| Compound | Symmetry | Functional | Result |
|---|---|---|---|
| V3SBr4Cl3 | Cm | r2SCAN+U+rVV10 | distance between the nearest vanadium and sulfur atoms 2.34 angstrom; distance between the nearest vanadium and chlorine atoms 2.37 angstrom; distance between the nearest vanadium and bromine atoms 2.52 angstrom |
| Gd4 N5 U1 | No. 87 | r2SCAN meta-GGA | distance between the nearest uranium and nitrogen atoms 2.33 angstrom; distance between the nearest gadolinium and nitrogen atoms 2.47 angstrom |
| Ho1 Pm3 S8 Tl4 | No. 166 | r2SCAN+rVV10 | distance between the nearest holmium and sulfur atoms 2.75 angstrom; distance between the nearest promethium and sulfur atoms 2.81 angstrom; distance between the nearest thallium and sulfur atoms 3.21 angstrom |
| YMnSi | Pnma | r2SCAN meta-GGA | distance between the nearest manganese and silicon atoms 2.55 angstrom; distance between the nearest yttrium and silicon atoms 2.98 angstrom |
| Dy1 K3 S6 Y2 | No. 12 | r2SCAN+rVV10 | distance between the nearest dysprosium and sulfur atoms 2.75 angstrom; distance between the nearest yttrium and sulfur atoms 2.76 angstrom; distance between the nearest potassium and sulfur atoms 3.16 angstrom |
| EuGe2-type CaSi₂ | - | r2SCAN meta-GGA | nearest-neighbour Si–Si distance 2.39 angstrom; distance between the nearest calcium and silicon atoms 3.03 angstrom |
| Mn2 Te6 Tl3 V1 | No. 12 | r2SCAN+rVV10 | distance between the nearest vanadium and tellurium atoms 2.79 angstrom; distance between the nearest manganese and tellurium atoms 2.81 angstrom; distance between the nearest thallium and tellurium atoms 3.31 angstrom |
| I4 In1 Rb3 | No. 65 | r2SCAN+rVV10 | distance between the nearest indium and iodine atoms 3.53 angstrom; distance between the nearest rubidium and iodine atoms 3.60 angstrom |
| TlAgZrF6 | P312 | r2SCAN meta-GGA | distance between the nearest zirconium and fluorine atoms 2.02 angstrom; distance between the nearest silver and fluorine atoms 2.47 angstrom; distance between the nearest thallium and fluorine atoms 2.80 angstrom |
| CaSc3(BO3)4 | R32 | r2SCAN meta-GGA | distance between the nearest boron and oxygen atoms 1.37 angstrom; distance between the nearest scandium and oxygen atoms 2.05 angstrom; distance between the nearest calcium and oxygen atoms 2.46 angstrom |
| Ge1 Mg1 Zn4 | No. 216 | r2SCAN meta-GGA | nearest-neighbour Zn–Zn distance 2.58 angstrom; distance between the nearest magnesium and zinc atoms 3.03 angstrom; distance between the nearest zinc and germanium atoms 3.03 angstrom |
| Ba1 Ni1 S4 U1 | No. 2 | r2SCAN meta-GGA | distance between the nearest nickel and sulfur atoms 2.21 angstrom; distance between the nearest uranium and sulfur atoms 2.69 angstrom; distance between the nearest barium and sulfur atoms 3.03 angstrom |
| Cl7 Cu2 Pb2 | No. 12 | r2SCAN+rVV10 | distance between the nearest copper and chlorine atoms 2.25 angstrom; distance between the nearest lead and chlorine atoms 2.85 angstrom |
| La2 P1 Pd6 Sb1 | No. 59 | r2SCAN meta-GGA | distance between the nearest palladium and phosphorus atoms 2.34 angstrom; distance between the nearest palladium and antimony atoms 2.60 angstrom; distance between the nearest lanthanum and palladium atoms 3.05 angstrom |
| ScMoC2 | R-3m | r2SCAN meta-GGA | distance between the nearest molybdenum and carbon atoms 2.18 angstrom; distance between the nearest scandium and carbon atoms 2.29 angstrom |
| Au1 Gd1 S2 | No. 166 | r2SCAN+rVV10 | distance between the nearest gold and sulfur atoms 2.28 angstrom; distance between the nearest gadolinium and sulfur atoms 2.76 angstrom |
| Fe1 Pd1 Pt2 | No. 123 | r2SCAN meta-GGA | distance between the nearest iron and platinum atoms 2.65 angstrom; nearest-neighbour Pd–Pd distance 2.74 angstrom |
| Ga5 Pt1 Y3 | No. 189 | r2SCAN meta-GGA | nearest-neighbour Ga–Ga distance 2.70 angstrom; distance between the nearest platinum and gallium atoms 2.70 angstrom; distance between the nearest yttrium and platinum atoms 2.89 angstrom |
| Au1 C1 V3 | No. 221 | r2SCAN meta-GGA | distance between the nearest vanadium and carbon atoms 2.01 angstrom; distance between the nearest vanadium and gold atoms 2.84 angstrom |
| Am1 Ba6 Cl2 F12 | No. 174 | r2SCAN meta-GGA | distance between the nearest americium and fluorine atoms 2.42 angstrom; distance between the nearest barium and fluorine atoms 2.59 angstrom; distance between the nearest barium and chlorine atoms 3.32 angstrom |
| Br4 Ga5 La10 | No. 140 | r2SCAN+rVV10 | nearest-neighbour Ga–Ga distance 2.82 angstrom; distance between the nearest lanthanum and bromine atoms 3.09 angstrom; distance between the nearest lanthanum and gallium atoms 3.09 angstrom |
| Ni5 Si1 | No. 38 | r2SCAN meta-GGA | distance between the nearest nickel and silicon atoms 2.40 angstrom; nearest-neighbour Ni–Ni distance 2.41 angstrom |
| Al4 Au1 Pd3 Y2 | No. 115 | r2SCAN meta-GGA | distance between the nearest palladium and aluminum atoms 2.42 angstrom; distance between the nearest gold and aluminum atoms 2.53 angstrom; distance between the nearest yttrium and palladium atoms 3.25 angstrom |
| Rb4RhO4 | I4/m | r2SCAN meta-GGA | distance between the nearest rhodium and oxygen atoms 1.92 angstrom; distance between the nearest rubidium and oxygen atoms 2.71 angstrom |